Calculated properties

According to GW (G0W0 from PBE), AlSb (F-43m) (-2% uniaxial strain along [111]) has a calculated bandgap of 1.48 eV. Experiment gives unstrained AlSb (zincblende, F-43m) a band gap of 1.58 eV (300 K).
According to HSE06@PBE, a sheet of GaSe has a calculated bandgap of 2.60 eV.